Calculated properties

Formula  Space group  Case  Method  Remark  Result
ZnWO3F2  Cmcm, #63  lithium substituting for zinc (Li_Zn), growth conditions most conducive to defect formation  r2SCAN with HSE06 band edges  further charges may be stable  formation energy in the 0 charge state with the Fermi level at the valence band maximum 1.86 eV; formation energy in the -1 charge state with the Fermi level at the valence band maximum 3.24 eV
monoclinic HfO2  P21/c  Mg on Hf's site next to interstitial Li  HSE06  -  complex binding energy (> 0 is attractive) for E_F at midgap 1.24 eV; complex binding energy (> 0 is attractive) for neutral pair from neutral constituents 4.70 eV
InGaZnO4 (IGZO)  P2/m, #10  nitrogen–silicon defect pair (N_O–Si_Ga), ordered alloy phase  PBE0  -  (+3/+2) defect level above the top of the valence band 1.02 eV; (+2/+1) defect level above the top of the valence band 1.07 eV; (+1/0) defect level above the top of the valence band 1.89 eV
Sr3AlP3  Cmce, #64  aluminum vacancy defect (v_Al), growth conditions most conducive to defect formation  r2SCAN+rVV10 with HSE06 band edges  further charges may be stable  formation energy in the -3 charge state with the Fermi level at the valence band maximum 4.64 eV
Bi2O2(SeO4)  Ccce  Bi vacancy  r2SCAN with HSE06 band edges  further charges may be stable  unpaired electron count at charge +2 1; unpaired electron count at charge +1 2; unpaired electron count at charge -3 0.00
Ba2AgGa  R3m  -  r2SCAN+rVV10  -  computed monolayer band gap 0.00 eV
Hg2Ge2AsP3  C2  V on Ge's site, in the growth that favours it most  r2SCAN with HSE06 band edges  -  formation energy in the +1 charge state with the Fermi level at the valence band maximum 1.85 eV; formation energy in the 0 charge state with the Fermi level at the valence band maximum 1.80 eV; formation energy in the -1 charge state with the Fermi level at the valence band maximum 2.26 eV; formation energy in the -2 charge state with the Fermi level at the valence band maximum 3.71 eV
Si2N2O (disilicon dinitride oxide)  Cmc2_1, #36  boron–carbon defect pair (B_Si–C_N)  r2SCAN  B_Si–C_N can rearrange into a lower defect  lowest energy found relative to the nearest-neighbour configuration for defects 3.21 Å apart in charge state -2 -0.26 eV; lowest energy found relative to the nearest-neighbour configuration for defects 3.23 Å apart in charge state -2 -0.30 eV; lowest energy found relative to the nearest-neighbour configuration for defects 3.47 Å apart in charge state -2 -0.35 eV; lowest energy found relative to the nearest-neighbour configuration for defects 3.89 Å apart in charge state -2 -0.52 eV; lowest energy found relative to the nearest-neighbour configuration for defects 3.9 Å apart in charge state -2 -0.50 eV